Calculated properties

| crystal | symmetry | case | functional | remark | result |
|---|---|---|---|---|---|
| clean m-ZrO$_2$($\bar{1}$11) | - | surface Zr atom (bonded to 6 O, and to S of the adsorbate; 1.1 Å below the adsorbate-free surface's top heavy atom) beside intact adsorbed H2S, coverage 0.75 × 10¹⁴ cm⁻² | r2SCAN ΔSCF on r2SCAN+rVV10 geometries | its lab check passed, but had no case like this; its calibration, in a metal, may not carry over; at best metastable, as a reacted form is lower; less sure for a transition metal in a compound | Zr 3d5/2 BE (vs. E$_{vac}$ of the adsorbate-free surface, one-point calibration to experiment) 186.88 eV |
| cadmium selenide | P6$_3$mc | N_Se at the (0001) I2 stacking fault, q = -1, with respect to the same defect in the bulk on the polar fault's low-energy side | r2SCAN (VASP) | not checked against measurements; uncertain by about 0.01 eV from the potential step across the fault | segregation energy E$_{seg}$ (negative if favorable) in locally cubic stacking, 0.4 Å from the fault center on the anion-face side 0.028 eV; site energy at 3.1 Å from the fault center toward the cation face (cubic stacking) 0.009 eV; site energy at 4.0 Å from the fault center toward the anion face (hexagonal stacking) 0.045 eV; site energy at 11.1 Å from the fault center toward the anion face (hexagonal stacking) 0.051 eV |
| gaseous In(CH2Ph)Cl2 | - | name: (benzyl)dichloroindium | G0W0@ωB97X-D3(BJ)//ωB97X-D3(BJ) | - | IE of occupied level 1, numbered from the top with degenerate levels merged 8.8 eV |
| bulk AlF$_3$ crystal | R-3c | etch reaction AlF3(s) + 2 iPrOH(g) → AlF(OiPr)2(g) + 2 HF(g) | rev-vdW-DF2//r2SCAN+rVV10 | only r2SCAN+rVV10 has a lab check's verdict | ΔE$_{overall}$ per atom removed 3.75 eV |
| gaseous IrCp(CO)(NCMe) | - | name: (acetonitrile)(carbonyl)(cyclopentadienyl)iridium | binary-encounter-Bethe (BEB) theory on G0W0 levels//ωB97X-D3(BJ) | not checked against measurements | electron-impact TICS at 50 eV 27.4 Å²; electron-impact TICS at 70 eV 29.0 Å²; electron-impact TICS at 100 eV 28.3 Å²; electron-impact TICS at 200 eV 22.7 Å²; electron-impact TICS at 500 eV 13.4 Å²; electron-impact TICS at 1000 eV 8.17 Å² |
| amorphous indium gallium zinc oxide with an atomic ratio of In:Ga:Zn = 1:2:1 | - | Zn atom (neighbours O at 1.92, 1.95, 1.98 and 2.09 Å; nearest metal Ga at 3.07 Å; 2.68 Å from the defect) at an O vacancy with one H 3.4 Å away (charge 0; as H on metal; the missing O was bonded to 1 In, 2 Ga and 1 Zn; the metals nearest to the vacant site are In at 1.8 Å, Zn at 2.0 Å, Ga at 2.5 Å, Ga at 3.2 Å and Ga at 3.3 Å) | HSE06 on r2SCAN geometries | not checked against measurements; a learned potential made the glass; the isotropic part lacks core polarization; this form is never the stable one in HSE06 | isotropic part of the ⁶⁷Zn hyperfine interaction 14.2 MHz; ⁶⁷Zn hyperfine tensor eigenvalue closest to zero 13.0 MHz; intermediate-magnitude principal component of the zinc-67 hyperfine interaction 13.4 MHz; ⁶⁷Zn hyperfine principal value (largest in magnitude) 16.1 MHz |
| rutile TiO2 with 4 V for Ti and 1 Ti vacancy in 12 formula units | - | lowest arrangement found, stress-free, space group P1, the ideal rutile cell's axes a ≤ b, single domain at 0 K and fixed strain | GGA-PBEsol | the same calculation in r2SCAN+rVV10 missed its lab check; the cell is polar, so this may be a frozen ferroelectric's response; undoped rutile TiO2 comes out much too soft | c-axis relative permittivity between −1 and +1 MV/cm 141; induced polarization at 1 MV/cm in the stiffer direction along the c axis 11.69 μC cm⁻²; electrostatic energy density stored under a c-axis field of 1 MV/cm in the stiffer sense 5.78 J/cm³; dielectric polarization induced by a c-axis bias of 1 MV/cm of the softer polarity 13.14 μC cm⁻²; energy stored per unit volume at 1 MV/cm with the field along c in the more easily polarised sense 6.66 J/cm³ |
| α-alumina | R$\bar{3}$c | F-H pair (F$_{\mathrm{O}}$–H$_{\mathrm{i}}$), total spin moment of 1 μB in the -1 charge state and 0 μB in the -2 charge state, with a metastable structure in the -1 charge state | r²SCAN | one charge is never the lowest (negative U); it has rearranged away from the named sites; such values missed their lab check | relaxation energy in charge state -1, from the equilibrium geometry of charge state -2 2.13 eV; Huang-Rhys parameter for charge state -1, from the relaxed geometry of charge state -2 52; accepting-mode phonon energy ħΩ for charge state -1, along the -1/-2 configuration coordinate 36 meV; accepting-mode phonon energy ħΩ for charge state -2, along the -1/-2 configuration coordinate 43 meV; PL FWHM (0 K, hole capture, initial charge -2) 0.77 eV |
| Ru_Ni substitutional defect at the Σ11 (113) symmetric [1$\bar{1}$0]-tilt grain boundary in fluorite NiSi$_2$ | - | 0.72 nm² per solute atom | RPBE | not checked against measurements; the cut leaves faces that lie above the crystal's plain ones | change in ideal work of separation per segregant atom, Rice-Wang thermodynamic model, segregant remaining at its as-fractured site (negative if embrittling) 0.81 eV |
| Hf$_{0.5}$Zr$_{0.5}$O$_2$ (orthorhombic, (100) orientation) on SiO$_2$ (amorphous) | - | Hf atom (bonded to 6 O at 2.02 to 2.16 Å; 2.4 Å from the defect's centre; 3.9 Å into the orthorhombic Hf0.5Zr0.5O2 from the interface) at an O vacancy (charge +2; 4.5 Å into the orthorhombic Hf0.5Zr0.5O2 from the interface) in a stack | r2SCAN ΔSCF on HSE06 geometries | atoms' shifts narrowly missed their lab check; one small model of the interface; the alloy is an ordered stand-in; includes a wider rearrangement of the stack; the frozen core made Hf's shifts 21% too large in test molecules | Hf 4f chemical shift relative to the same atom in the absence of the defect 0.36 eV |
| gas-phase reaction BF(CH$_3$)$_2$ + HF → BF$_2$CH$_3$ + CH$_4$ | - | - | ωB97X-D3(BJ) | - | ΔS of reaction at 1 bar and 298 K 4.0 J/(mol K); ΔZPE of reaction 5.2 kJ mol⁻¹ |
| gas-phase dissociative ionization e⁻ + SnCl3(SMe) → SnCl3 + SMe⁺ (rearranged) + 2 e⁻ | - | - | CCSD(T)//ωB97X-D3(BJ) | not checked against measurements | reaction threshold energy from thermochemistry at 0 K 10.69 eV |
| silicon dangling bond back-bonded to three N atoms with an H atom added, near the interface of Si$_3$N$_4$ on GaN(1$\bar{1}$00) | - | distance from interface 1 into the amorphous Si$_3$N$_4$: 4.5 Å | r²SCAN | one site in one model; a lower structure may be missing; not checked against measurements | H binding energy, E$_F$ at the top of the GaN valence band, reference interstitial H 4.6 Å into amorphous Si$_3$N$_4$, positive when bound -2.85 eV; H binding energy, E$_F$ at the center of the GaN band gap, reference interstitial H 4.6 Å into amorphous Si$_3$N$_4$, positive when bound -1.14 eV; E$_{bind}$(H) referenced to H interstitial 4.6 Å deep in a-Si$_3$N$_4$, E$_F$ = E$_C$ of GaN, positive for binding 1.23 eV |
| formation of [WO(H2PO4)(OH)2(H2O)2] and H2O from [WO(OH)3(H2O)2] and H3PO4 in aqueous solution | - | ligand, in any protonation state: phosphate | ωB97M-V/SMD//B3LYP-D4 with 12 explicit outer waters | not checked against measurements, and ωB97M-V/SMD's mean absolute error on binding constants is 2.5 log units; a structure keeps a stray imaginary mode | logarithmic equilibrium constant log K at 25 °C 3.4; Δ$_r$G° at 25 °C -19.2 kJ mol⁻¹ |
| monoclinic HfO2 | P21/c | vacancy of O next to interstitial H, on the O site with 3 Hf neighbours at a mean 2.08 Å, net spin 1 μB at charge 0 and 0 μB at charge -1, in a metastable form at charge -1 | DD-r2SCAN + one-dimensional multiphonon theory with HSE06 coupling | one charge is never the lowest (negative U); one vibration describes it poorly; other routes probably dominate; such values missed their lab check badly, and real capture can be far faster | direct nonradiative multiphonon electron capture cross section at room temperature, initial charge state 0 5e-16 cm² |
| AlN(0001) with 6.0 × 10¹⁴ HCl/cm² adsorbed on an initial termination of 75% Al–NH$_2$ and 25% Al–NH$_3$ | - | A = 1.00 nm² per surface cell | r2SCAN+rVV10 | the polar slab has an unscreened field | initial mean Bader charge of surface Al later bonded to 1 added Cl 2.50 e; mean QTAIM (Bader) atomic charge of surface Al in the modified surface, 1 added Cl attached 2.49 e; average initial length of the Al–N back bonds left unbroken by the modification, for surface Al atoms that bond to 1 added Cl 1.882 Å; mean Al–N back-bond length after modification, intact back bonds of surface Al bonded to 1 added Cl 1.877 Å |